formula; system; method; remark; result
amorphous SiO2 with 4.1 OH per nm²; reaction O-H* + Mn(EtCp)2 → O-Mn(EtCp)* + EtCpH (Mn(EtCp)2 = bis(ethylcyclopentadienyl)manganese), 1.45 nm² cell; rev-vdW-DF2//r²SCAN+rVV10; "r2SCAN+rVV10 missed its lab check on barriers; includes a change of spin, on which the methods differ by about 1 eV; one patch of a glass that a learned potential made; the slab has a lower form"; reaction barrier from the adsorbed state 1.62 eV
clean platinum (111) surface; reaction Hf(OiPr)4 → Hf(OiPr)3* + OiPr* (Hf(OiPr)4 = tetraisopropoxohafnium), 1.67 nm² supercell; optB88-vdW//r²SCAN+rVV10; "r2SCAN+rVV10 missed its lab check on barriers; its electronic state is in doubt; the saddle may be that of another motion"; "reaction barrier from the adsorbed state 0.76 eV; transition-state level, with the zero of energy at the separated reactants -1.82 eV"